Calculated properties

When V2MoTe6 (P-6m2) is calculated with rev-vdW-DF2, the mean atomic volume is 26.0 Å³ per atom.
When AuPd4In (Cmmm) is calculated with HSE06 (remark: doubtful: it relaxed to a cell whose proportions differ from the given one's by over 8%), the mean atomic volume is 16.2 Å³ per atom.